monoclinic C3H5ClN2Se [P21/c, no. 14]; r2SCAN+D3(BJ) (remark: doubtful); hole mass (harmonic mean over directions) 3.540 m_e